Simulation summary

Compound & Symmetry & System & Method & Remark & Result \\
\hline
TiO2:Al (rutile, 2 Al_Ti + 1 V_O in 8 f.u.) & - & lowest arrangement found, (101) film strained 50% of the way to the lattice of SnO2, space group P1, the ideal rutile cell's axes, single domain at 0 K and fixed strain & LDA & the same calculation in r2SCAN+rVV10 missed its lab check; the cell is polar, so this may be a frozen ferroelectric's response; r2SCAN+rVV10 missed a lab check of how strain shifts anatase's soft mode; undoped rutile TiO2 comes out much too soft & field-induced polarization perpendicular to the film at 1 MV/cm, for the softer field polarity 5.74 μC/cm²; out-of-plane energy storage density at 1 MV/cm (softer polarity) 2.86 J/cm³ \\
NiAl & Pm-3m & interstitial Ar, under 1 bar of Ar, if no compound forms & r²SCAN & not checked against measurements; the small cell strains the interstitial, raising its energy & base-10 logarithm of the solid solubility of argon at 100 °C in atoms per matrix atom -166.2; base-10 logarithm of the solid solubility of argon at 400 °C in atoms per matrix atom -94.9; base-10 logarithm of the solid solubility of argon at 800 °C in atoms per matrix atom -61.8 \\
the gas-phase reaction CoCp(CO)(OH2) → CoCp(OH2) + CO & - & - & ωB97M(2)//PBE0-D3(BJ) & this method missed its lab check; a ground state's spin is unsure & BDE_298 152.7 kJ/mol \\
the gas-phase oxidative addition PtCl2(CO) + SiH2Cl2 → Pt(SiH2Cl)Cl3(CO) & - & - & ωB97M-V//ωB97X-D3(BJ) & - & Eckart tunnelling factor κ at 100 °C for the highest TS 1; Eckart tunnelling factor κ at 200 °C for the highest TS 1; Eckart tunnelling factor κ at 300 °C for the highest TS 1; Eckart tunnelling factor κ at 400 °C for the highest TS 1 \\
pristine Ru(0001) slab & - & band of the symmetric Si-C stretch of CH3 bonded to Ru and Si (mixed with the skeletal bend at Ru bonded to C, 9 Ru and Si; one mode per cell) at the reacting site before the step Cl* + SiMe3* → SiMe3Cl (earlier: SiMe3Cl dissociates at its bond to Cl), in-plane cell area of 1.0 nm² & rev-vdW-DF2 & such values missed their lab check in r2SCAN+rVV10 & harmonic wavenumber 559 cm⁻¹ \\
P2O5-SiO2 glass with an atomic ratio Si:P of 8:1 (model composition Si32P4O74) & - & one H2O molecule, diffusion bottleneck of a single cell, in an Si9P2O11 ring, centered 1.54 Å from the closest atom of the guest-free glass, closest contact d(H–O) = 1.61 Å & r2SCAN+rVV10 & the glass is a bond-switching model & length of the diffusive jump over the energy barrier 3.7 angstrom; maximum net displacement of a glass atom in the jump over the barrier 0.6 angstrom; ΔE‡ for that one hop from the shallower to the deeper site (coarser settings) 0.61 eV; single-hop migration barrier from the deeper site (coarser settings) 0.75 eV \\
interstitial C at the coincidence interface of Al-terminated θ-CuAl2(001) with Ti(0001) & - & one solute atom per 1.08 nm², with Ti strained 0.1% and -3.6% to fit a 3:15 surface-cell match at 15° rotation & r²SCAN & not checked against measurements; an idealized interface, with no sites tried inside the Ti; the partner has distorted; the host has moments that may be an artifact; the interface was relaxed in a higher electronic state; the conductor would break within itself first & E_seg^FS, interstitial solute from bulk CuAl2 to the CuAl2 fracture surface (negative = bound) -0.09 eV \\
pristine molybdenum (110) substrate & - & surface Mo atom (bonded to H and 10 Mo, and to O of the adsorbate; 0.1 Å above the adsorbate-free surface's top heavy atom) beside reacted MeOH (split into CH3O (on Mo) and H (on Mo)), coverage 0.89 × 10¹⁴ cm⁻² & r2SCAN on r2SCAN+rVV10 geometries & other products may be lower & ground-state Bader charge of Mo 0.34 e; Bader charge on Mo in the core-hole state, including the charge of the hole -0.10 e \\
amorphous In-Zn oxide (In:Zn = 1:1) & - & In atom (bonded to 4 O; to 5 O without the defect; 2.59 Å from the defect) at interstitial H (charge -1; as a hydroxyl; nearest metals Zn at 2.5 Å, Zn at 2.5 Å, Zn at 2.6 Å, In at 2.6 Å and In at 2.6 Å) & r²SCAN & such values missed their lab check, which had only other elements; a learned potential made the glass; metals trap two of the electrons, and in HSE06 such forms are almost never as stable as charge +1; the sign means little, as η is near 1 & ¹¹⁵In C_Q -136 MHz; EFG tensor asymmetry 0.96 \\
gaseous WCp(CO)(NO) & - & name: carbonyl(cyclopentadienyl)(nitrosyl)tungsten & B2GP-PLYP-D3(BJ)//ωB97X-D3(BJ) & not checked against measurements; a ground state's spin is unsure; spin-contaminated & VEA 1.05 eV; adiabatic electron affinity E_ea 1.32 eV \\
electron-attachment-induced fragmentation of vapor-phase BHF into BH⁻ and neutral F & - & - & B2GP-PLYP-D3(BJ)//ωB97X-D3(BJ) & not checked against measurements & thermodynamic threshold energy at 0 K 6.29 eV \\
bare m-HfO2(-111) surface & - & one impact of a neutral 35 eV Ar atom, incident along the normal, on a line that passes 0.80 Å from O 1.2 Å below the top and 1.59 Å from Hf 1.2 Å below the top, slab at 0 K, at the moment of the greatest force on the projectile & r²SCAN & not checked against measurements; one trajectory, not a mean & potential energy relative to the slab at rest and the projectile at infinity 16.72 eV \\